{"compound": "Ta2C", "space_group": "P-3m1", "system": "interstitial N, under 1 bar of N2, if no compound forms", "method": "DFT (r2SCAN)", "remark": "not checked against measurements; beyond the dilute limit, so only a formal value", "base-10 logarithm of the solid solubility of nitrogen at 100 °C in atoms per matrix atom": 10.7, "base-10 logarithm of the solid solubility of nitrogen at 400 °C in atoms per matrix atom": 3.7, "base-10 logarithm of the solid solubility of nitrogen at 800 °C in atoms per matrix atom": 0.5}